Calculated properties

1. PaKS2 [R-3m, rhombohedral]: r2SCAN+rVV10 plasma frequency 1.25 eV, root-mean-square Fermi velocity 1.79 ×10⁵ m/s, λ × ρ0 58.1 ×10⁻¹⁶ Ω m², minimum plasma energy ħω_p 0.22 eV, plasma frequency along the direction where it is highest 1.53 eV, resistivity scaling figure of merit ρλ for the best axis 39.2 ×10⁻¹⁶ Ω m²
2. AlNaTe2 [I4/mcm, tetragonal]: r2SCAN+rVV10 shifted to the HSE06 gap real part of the refractive index at 589 nm with the electric field perpendicular to c 2.77, n (E ∥ c, λ = 589 nm) 3.03